First-principles data

compound  system  theory  remark  magnetic moment of the Co solute [μ_B]
Σ7 (321) symmetric tilt boundary about [-111] in CsCl-type RuAl with cobalt in place of ruthenium  solute coverage 3.0 atoms/nm²  DFT-LDA  the functionals differ on the solute's moment  0.00